Computed values

Ga₃Al₂PAs₄ (#160)
functional: GFN1-xTB (tight binding)
elastic constant C44: 27.35 GPa
Poisson's ratio (Hill average): 0.288
Vickers hardness (empirical estimate): 4.673 GPa
longitudinal speed of sound in a polycrystal: 4.897 km/s
transverse speed of sound in a polycrystal: 2.671 km/s
elastic Debye temperature: 313.1 K

Ca2IrAgC (P4/mmm)
functional: PET-OMat-S (machine-learned potential)
elastic constant C44: 21.31 GPa
Poisson's ratio (Hill average): 0.279
longitudinal speed of sound in a polycrystal: 4.458 km/s
transverse speed of sound in a polycrystal: 2.468 km/s
elastic Debye temperature: 298.9 K